DFT results

Calculations on Au5Ti4C3 in P-3m1 with DFT (r2SCAN) yield a bulk modulus of 175 GPa.

Calculations on K2SrNi4Ge4 in I4/mmm with DFT (r2SCAN) yield a bulk modulus of 15 GPa.

Calculations on Fe4GaB4 in P-4m2 with DFT (r2SCAN) yield a bulk modulus of 223 GPa.

With r2SCAN+rVV10, we obtain for NaCl-type americium monotelluride a bulk modulus of 43 GPa.